{"compound": "intermetallic CaNiRh", "space_group": "Imma", "method": "DFT (r2SCAN)", "remark": "metallic, and in good metals electrons carry most of the heat", "electronic part of the thermal conductivity at room temperature derived from the electrical resistivity via the W–F law [W/(m·K)]": 40, "Pugh's ductility index (B/G)": 2.15, "speed of longitudinal sound waves [km s⁻¹]": 5.19, "transverse elastic wave velocity vt [km s⁻¹]": 2.78, "average sound velocity [km s⁻¹]": 3.11, "θD [K]": 365, "κL,min [W/(m·K)]": 0.93}
{"compound": "CuAg2GeS4", "space_group": "I-4", "method": "DFT (r2SCAN)", "remark": "metallic, and in good metals electrons carry most of the heat", "electronic part of the thermal conductivity at room temperature derived from the electrical resistivity via the W–F law [W/(m·K)]": 7.1, "Pugh's ductility index (B/G)": 3.94, "speed of longitudinal sound waves [km s⁻¹]": 4.41, "transverse elastic wave velocity vt [km s⁻¹]": 1.92, "average sound velocity [km s⁻¹]": 2.17, "θD [K]": 235, "κL,min [W/(m·K)]": 0.61}
{"compound": "Sc2HfN2", "space_group": "R-3m", "method": "DFT (r2SCAN)", "remark": "metallic, and in good metals electrons carry most of the heat", "electronic contribution to the thermal conductivity (WF law, PBEsol, 300 K) [W/(m·K)]": 27, "Pugh's ductility index (B/G)": 2.07, "speed of longitudinal sound waves [km s⁻¹]": 5.82, "transverse elastic wave velocity vt [km s⁻¹]": 3.15, "average sound velocity [km s⁻¹]": 3.52, "θD [K]": 433, "κL,min [W/(m·K)]": 1.2}
{"compound": "intermetallic YZn2Ga2", "space_group": "I4/mmm", "method": "DFT (r2SCAN)", "remark": "metallic, and in good metals electrons carry most of the heat", "electronic contribution to the thermal conductivity (WF law, PBEsol, 300 K) [W/(m·K)]": 51, "Pugh's ductility index (B/G)": 1.55, "speed of longitudinal sound waves [km s⁻¹]": 4.96, "transverse elastic wave velocity vt [km s⁻¹]": 2.92, "average sound velocity [km s⁻¹]": 3.24, "θD [K]": 369, "κL,min [W/(m·K)]": 0.88}